DFT results

When tetragonal InNSr [P4/nmm] is calculated with PET-MAD-S 1.6 (machine-learned potential), the heat of formation is -0.64 eV/atom.

We ran r2SCAN+D3(BJ) on Cs2KAl3Bi3H3 [R3] and found that its heat of formation is -0.37 eV/atom.